DFT results

HSE12 gives Mo3Ir in Pm-3n (remark: without LO-TO splitting) a maximum zone-center phonon frequency (no LO-TO splitting) of 225 cm-1.
HSE gives Rb4H4TeSSe2 in Cm a conduction-band effective mass of 0.36 m₀.